DFT results

We ran r2SCAN on a neutral Zn vacancy (5-fold site) in SrZn3Ga in I4mm (25-atom cell) and found that its average nearest-neighbor outward relaxation at the defect site is 0.011 Å and its maximum host-atom displacement is 0.312 Å.

When Al at the Zn position (AlZn) in tetragonal Y₂CuZnAs₂O₂ in P4̄m2 (1-in-4 replacement) is calculated with r2SCAN, the unit-cell parameter a is 3.873 Å, the cell parameter along the c axis is 8.962 Å, the ⟨dNN⟩ (dopant site, 8-fold coordination) is 2.624 Å and the ΔV_atom/V_atom is 0.047 %.

We ran r2SCAN on a neutral vacant Cu site (VCu) in orthorhombic KThCuS₃ in Cmcm (36-atom simulation cell) and found that its average nearest-neighbor outward relaxation at the defect site is 0.192 Å and its maximum host-atom displacement is 0.223 Å.

We ran PBEsol on monoclinic SrVSbO₆ in Cm and found that its highest Γ-point phonon frequency of the simulation cell is 889.0 cm⁻¹.

We ran HSE06 on Nb at the Hf position (NbHf) (15-fold site) in orthorhombic Hf₃Se in Cmcm (1-in-18 replacement) (remark: doubtful: the cell isn't fully relaxed) and found that its DOS near EF (about ±0.4 eV) is 0.495 states/eV per atom.

We ran PBEsol on a (010)-cut slab of Ag₂Cu₂TeO₆ (~9 Å thick, indexed on the ordered crystal's axes, outermost Cu replaced by Co) and found that its largest atomic spin magnetic moment is 2.361 μ_B.

We ran optB86b-vdW on Pb substituting for Sb in PdNiSb in F-43m (1 in 8) and found that its DOS near EF (about ±0.4 eV) is 0.695 states/eV per atom.

We ran HSE06+D3 on a sheet of InClBr2 in C2 (1 layer) and found that its cleaving energy is 0.12 J m-2.

We ran HSE06 on a neutral vacant S site (VS) (next to 1 Hf, 1 Sn and 1 Zr) in monoclinic HfZrSn₂S₈ in C2/m (24-atom simulation cell) and found that its theoretical largest eigenvalue gap in the neighborhood of the Fermi level is 0.318 eV and its theoretical energy of the lowest unoccupied state relative to the highest occupied state is 0.318 eV.

We ran PBEsol+SOC on P at the Se position (PSe) in tetragonal MgAl₂Se₄ in P4̄2m (1-in-16 replacement) and found that its net spin magnetic moment per cell is 0.997 μ_B, its largest atomic spin magnetic moment is 0.316 μ_B and its largest absolute orbital contribution to an atom's magnetic moment is 0.004 μ_B.

When Bi substituting for Rh in CsCl-type RhIn in Pm-3m (1 in 16) is calculated with PBEsol, the DOS near EF (about ±0.4 eV) is 0.523 states/eV per atom.

We ran r²SCAN+SOC on the (001) surface of TiTa2W8 in C2/m (13.7 Å film) and found that its DOS near EF (about ±0.2 eV) is 0.670 states/eV per atom.

We ran GFN1-xTB (tight binding) on a neutral Ti vacancy (site 2 of 2) in Ti2Mo2SSe7 in P3m1 (36-atom cell) (remark: doubtful: the cells may differ in a second way, such as a distortion that only some of them made, so their differences needn't come from the stated change) and found that its DOS near EF (about ±0.4 eV) is 0.600 states/eV per atom.

We ran HSE06 on Li substituting for Zn in La2Pt3Zn2 in P21/m (1 in 8) and found that its energy of substitution is 0.21 eV.

We ran DD-RSH-CAM on monoclinic MgMnBi₂S₄Cl₂ in C2/m (remark: not the ground state) and found that its theoretical largest eigenvalue gap in the neighborhood of the Fermi level is 2.717 eV, its theoretical energy of the lowest unoccupied state relative to the highest occupied state is 2.717 eV and its largest atomic spin magnetic moment is 4.630 μ_B.

When Pd at the Ni position (PdNi) in tetragonal CoPtNiAl₃ in P4/mmm (1-in-8 replacement) is calculated with r²SCAN+rVV10, the DOS near EF (about ±0.4 eV) is 0.413 states/eV per atom.

We ran r²SCAN+SOC on In at the Ge position (InGe) in tetragonal Ni₉Ge₂As in P4/mmm (1-in-8 replacement) (remark: doubtful: the average over energy may be far from the value at the Fermi level itself, and can even change the other way) and found that its DOS near EF (about ±0.4 eV) is 0.651 states/eV per atom.

We ran LDA on Cd8S6TeSe in Pm and found that its enthalpy of formation is -0.60 eV per atom.

When the (001) surface of Pd2Au4In3 in C2/c (5.1 Å film) is calculated with HSE06, the work function φ is 4.53 eV.

When C at the Sn position (CSn) in monoclinic ordered Si₀.₅Ge₀.₄Sn₀.₁ in Cm (1-in-5 replacement) is calculated with optB88-vdW, the theoretical largest eigenvalue gap in the neighborhood of the Fermi level is 0.475 eV and the theoretical energy of the lowest unoccupied state relative to the highest occupied state is 0.475 eV.

When a neutral Te vacancy (site 7 of 7) in Pb2Cd5Te7 in P1 (28-atom cell, from the pure elements) is calculated with r2SCAN (remark: doubtful: it includes the strain energy of another functional's geometry), the formation enthalpy is 2.13 eV.

We ran PET-MAD-S 1.6 (machine-learned potential) on triclinic Ba₂PbCaSe₃S in P1 and found that its shear modulus (VRH average) is 27.42 GPa, its modulus of elasticity (Hill average) is 68.63 GPa, its highest Γ-point phonon frequency of the simulation cell is 198.9 cm⁻¹, its polycrystalline Poisson's ratio ν (Hill average) is 0.251, its longitudinal acoustic velocity (polycrystalline average) is 3.957 km/s and its isotropic aggregate VS is 2.280 km/s.

When RaSb2O6 in P-31m is calculated with HSE06, the theoretical largest eigenvalue gap in the neighborhood of the Fermi level is 4.585 eV and the theoretical energy of the lowest unoccupied state relative to the highest occupied state is 4.585 eV.

When Li2SnGeS4 in Cm is calculated with HSE06, the unit-cell parameter a is 8.322 Å, the b-axis length is 9.169 Å and the cell parameter along the c axis is 5.951 Å.